amorphous 3:2:1 indium-gallium-zinc oxide, 36 In atoms, defect-free, melt-quenched sample 4; DFT (r2SCAN) (remark: not checked against measurements; a learned potential made the glass); standard deviation of per-atom In 1s binding-energy shifts in the initial-state approximation: 0.32 eV; lowest In 1s core-electron binding energy (CEBE) shift from the site average in the initial-state picture: -0.68 eV; max. initial-state In 1s BE shift (vs. the mean of these In atoms): 0.83 eV